crystal & symmetry & system & theory & remark & result & lab value \\
\hline
FeCoPt2B4 & Pm & - & SevenNet-l3i5 (machine-learned potential) & doubtful: it relaxed to a cell whose proportions differ from the given one's by over 8% & ΔH$_{f}$ -0.23 eV atom⁻¹ & - \\
cubic double perovskite BiNaCs$_{2}$I$_{6}$ & - & -0.75% biaxial strain in the (111) plane & revPBE+D3(BJ) & - & calculated smallest valence-to-conduction band gap at the same k-point 2.285 eV & - \\
SnCdZn$_{3}$SiO$_{8}$ & R3m, no. 160 & - & r2SCAN+D3(BJ)-ATM & - & atomic volume 11.1 A^3/atom & - \\
Ba$_{2}$TeSeO$_{6}$ & Pm, no. 6 & - & GGA-PBEsol & doubtful & hole effective mass (harmonic mean over directions) 1.465 m_e & - \\
PbPt3S4 & Pmmm & - & GGA-PBE & - & atomic volume 22.0 A^3/atom & - \\
Au2PbP2 & Cmcm & +0.75% biaxial strain in the (001) plane & GGA-PBEsol & - & density of states within about 0.2 eV of the Fermi energy 0.322 states/eV per atom; elastic strain energy 1.215 meV per atom; average in-plane stress (σ$_{xx}$ + σ$_{yy}$)/2 (tensile > 0) 1.311 GPa & - \\
MnSe$_{2}$ & Fd$\bar{3}$m, no. 227 & - & GGA-PBE & - & density of states within about 0.4 eV of the Fermi energy 0.371 states/eV per atom; spin polarisation of the electronic states near the Fermi level -4.29 %; modulus of rigidity (Hill average) 16.22 GPa; E$_{Hill}$ 41.76 GPa; elastic constant C$_{11}$ 51.47 GPa; elastic constant C$_{12}$ 23.25 GPa & - \\
Ag$_{2}$PbO$_{2}$ & I4$_{1}$/amd, no. 141 & - & GGA-PBEsol & - & electron band mass 0.29 m_e & - \\
PbAuNd & P6$_{3}$/mmc, no. 194 & - & GGA-PBEsol & - & calculated energy gap 0.00 eV & - \\
Bi$_{3}$SbTe$_{6}$ & - & atomically thin sheet & PW91 & - & ionization potential 5.22 eV & - \\
SnNb$_{3}$ & Pm$\bar{3}$m, no. 221 & -0.5% biaxial strain in the (111) plane & GGA-PBEsol & - & density of states within about 0.2 eV of the Fermi energy 1.020 states/eV per atom & - \\
MoO3-II & P21/m & - & mBJ & - & calculated energy gap 2.46 eV & MoO3 (Pnma): optical gap = 3.05 eV (approximate) \\